Simulation summary

bare Ru(0001) surface, band of the C-H stretch of CH bonded to two C and two Ru (one mode per cell) at the reacting site after the step RuCp2 → Ru(C5H5)* + C5H5*, 1.0 nm² supercell | DFT-PBEsol (remark: not checked against measurements; the product may have lower forms) | infrared intensity (per cell, field normal to the surface): 0.0 km/mol
amorphous SiO2 surface model (OH coverage = 4.1 nm⁻²), band of the antisymmetric Mo-Cl stretch of Cl bonded to Mo (one mode per cell) at the reacting site before the step O-H* + (O)2MoCl3* → (O)3MoCl2* + HCl (earlier: MoCl5 binds at O-H and loses Cl as HCl, then the grafted group loses Cl as HCl to another O-H), 1.5 nm² supercell | r²SCAN+rVV10 (remark: not checked against measurements; one small patch, and a learned potential made the glass; noisy force constants; less sure, as it couples to atoms that were held) | infrared intensity (per cell, field normal to the surface): 4.5 km/mol